Crystal & Space group & Functional & Remark & net spin moment [μ_B/atom] \\
\hline
Y6FeSb2 & P-62m & r²SCAN & - & 0.06 \\
hexagonal LiN2 & P63/mmc & r²SCAN & - & 0.00 \\
La3Cu28ZrO48 & Fmm2 & r2SCAN+U & the magnetic order is undecided & 0.01 \\
hexagonal GdPt2In & P63/mmc & r²SCAN & the magnetic order is undecided & 1.80 \\
Y3CdO & Pm-3m & r2SCAN+rVV10 & - & 0.00 \\
ZrS2 & R-3m & r2SCAN+rVV10 & - & 0.00 \\
LiBaSb & Pnma & r²SCAN & - & 0.00 \\
La3Ga3Al2SnO14 & P321 & r²SCAN & - & 0.00 \\